{"compound": "one H2O molecule incorporated in a-Ga2O3 (intact or as two OH groups)", "system": "at a site beside a void where it rests at charge 0 as two hydroxyls, with O bonded to Ga at 1.89 Å, Ga at 2.10 Å, and O bonded to Ga at 1.87 Å, Ga at 1.90 Å", "method": "HSE06", "remark": "a learned potential made the glass; not checked against measurements, and a related check on crystals missed; one site in one model; includes a lasting rearrangement of the glass", "energy as two hydroxyls less that as the whole molecule [eV]": -0.66}
{"compound": "(101) surface of α-cristobalite SiO2 with 4.9 Q³ silanols/nm²", "system": "band of the bend of OH bonded to Si (mixed with the rock of CH3 bonded to N; the higher in wavenumber of 2 such; one mode per cell) at the reacting site after the step O-HfCl3* + MeNH2 → O-HfCl2(NHMe)* + HCl (earlier: HfCl4 binds at O-H and loses Cl as HCl), 1.6 nm² surface cell", "method": "PBEsol", "remark": "not checked against measurements; another conformer than in r2SCAN+rVV10; the product may have lower forms", "infrared intensity (per cell, field normal to the surface) [km/mol]": 9.8}
{"compound": "amorphous In-Ga-Zn-O (In:Ga:Zn = 4:1:1)", "system": "O atom (of those within 4 Å) whose 1s level changes most at an O vacancy holding one H (charge +1)", "method": "r²SCAN", "remark": "such values missed their lab check; a learned potential made the glass; some sites include a lasting rearrangement of the glass", "size of the quadrupole coupling C_Q of ¹⁷O (mean over 21 sites) [MHz]": 3.47, "size of the quadrupole coupling C_Q of ¹⁷O (lowest of 21 sites) [MHz]": 0.75, "size of the quadrupole coupling C_Q of ¹⁷O (highest of 21 sites) [MHz]": 5.96, "scatter (1σ) of the size of the quadrupole coupling C_Q of ¹⁷O (over 21 sites) [MHz]": 1.51, "size of the quadrupole coupling C_Q of ¹⁷O (mean over the 4 sites where it's bonded to 2 In and 1 Ga) [MHz]": 4.94, "size of the quadrupole coupling C_Q of ¹⁷O (mean over the 3 sites where it's bonded to 3 In) [MHz]": 4.21}
{"compound": "bulk CoCl2", "space_group": "R-3m", "system": "etch reaction CoCl2(s) + 2 HNMe2(g) → Co(NMe2)2(g) + 2 HCl(g)", "method": "r2SCAN+rVV10", "overall reaction energy per atom removed [eV]": 4.33}
{"compound": "wurtzite GaN", "system": "Si on the Ga site next to Mn on the Ga site, charge 0, spin 5/2, about Cs symmetry, nucleus: Ga with 4 N at 1.90 to 2.03 Å, 3.17 Å from the atom with the most spin, mean of 2 alike", "method": "DD-PBE0 on HSE06 geometries", "quadrupole coupling eQVzz/h of ⁶⁹Ga [MHz]": 17.0, "net spin on the atom (in its Voronoi cell) [electrons]": 0.008}
{"compound": "amorphous In-Ga-Zn-O (In:Ga:Zn = 1:4:1)", "system": "Ga atom (bonded to 4 O; 3.05 Å from the defect) at an O vacancy (charge +2; the missing O was bonded to 1 In, 1 Ga and 1 Zn; nearest metals Ga at 2.0 Å, Zn at 2.3 Å, In at 2.8 Å, Ga at 3.1 Å and Zn at 3.1 Å)", "method": "r²SCAN", "remark": "such values missed their lab check; a learned potential made the glass; includes a lasting rearrangement of the glass", "quadrupole coupling C_Q of ⁷¹Ga [MHz]": 9.3, "field-gradient asymmetry η": 0.71}
{"compound": "2H-MoTe2", "system": "interstitial Li, chemical potentials referenced to the elemental phases", "method": "HSE06", "remark": "a lower state may be missing; not checked against measurements", "formation energy with Fermi level in mid gap [eV]": -0.56, "most stable charge with Fermi level in mid gap [e]": 1, "formation energy with Fermi level at valence band top (charge +1) [eV]": -1.17, "formation energy with Fermi level at valence band top (charge 0) [eV]": -0.18}
{"compound": "a parallel bilayer of CaI2 in AbC BcA stacking", "system": "sites lettered from the bottom, anions in capitals", "method": "HSE06-D3(BJ) on r2SCAN+rVV10 geometries", "remark": "not checked against measurements; sensitive to the layer spacing, which this method didn't relax", "energy relative to AbC AbC stacking [meV per unit cell]": 6.42}
{"compound": "Au", "space_group": "Fm-3m", "system": "dissolved Ir", "method": "RPBE on r2SCAN geometries", "remark": "the same calculation in r2SCAN missed its lab check on differences between solutes", "equilibrium activation energy of diffusion by vacancies, from its most stable site [eV]": 1.70}
{"compound": "TiC", "space_group": "Fm-3m", "system": "interstitial Ge", "method": "optB86b-vdW on r2SCAN geometries", "remark": "not checked against measurements; it pushes an atom of C off its site", "solution energy (against bulk Ge) [eV]": 6.05}
{"compound": "NbSi2", "space_group": "P6222", "measured": "formation enthalpy = -138 kJ/mol (298 K)", "method": "optB86b-vdW on r2SCAN geometries", "formation energy [eV per atom]": -0.53}
{"compound": "C-substituted InSb (F-43m, 1.56% C occupancy on the Sb site, 2.3×10²⁰ cm⁻³)", "system": "regular array of uncharged dopant atoms, r2SCAN+rVV10-optimized cell of the undoped host, spin-orbit effects omitted", "method": "TASK on r2SCAN geometries", "remark": "not checked against measurements", "shift of the valence band edge on doping (aligned at the host's cores) [eV]": 0.005, "spectral weight kept by the valence band edge [%]": 98, "share of the valence band edge on C [%]": 0.6, "shift of the conduction band edge on doping (aligned at the host's cores) [eV]": -0.138, "spectral weight kept by the conduction band edge [%]": 88, "share of the conduction band edge on C [%]": 2.3}